{"formula": "Y₂MoCo₂", "sg": "Immm", "xc": "DFT-r2SCAN", "density of states within about 0.2 eV of the Fermi level [states/eV per atom]": 0.807}
{"formula": "LaCoGa₆", "sg": "P4/mmm", "xc": "vdW-DF-cx", "density of states within about 0.2 eV of the Fermi level [states/eV per atom]": 0.415}
{"formula": "In₂Te", "sg": "Cmcm", "case": "under 4 GPa", "xc": "rev-vdW-DF2", "density of states within about 0.2 eV of the Fermi level [states/eV per atom]": 0.409}
{"formula": "Sc₅Co₄Ge", "sg": "P4/mmm", "case": "at the lattice parameters of Sc₅Co₄Sn", "xc": "DFT-PBEsol", "density of states within about 0.2 eV of the Fermi level [states/eV per atom]": 0.504}